First-principles data

TaFe₂ (#227) | DFT-PBEsol (remark: without LO-TO splitting) | top zone-centre optical mode 373 1/cm
NbMo3N4 (C2/m), +1% biaxial strain in the (010) plane, other dimensions held | PET-MAD-S 1.6 (machine-learned potential) | strain-induced change in total energy 4.483 meV per atom | average in-plane normal stress (+ tensile, − compressive) 6.904 GPa
B2 PdLi | DFT-PBEsol (remark: without LO-TO splitting) | top zone-centre optical mode 396 1/cm
Rb₂PtS₂ (#71) | DFT-r2SCAN | CBM effective mass 0.75 mₑ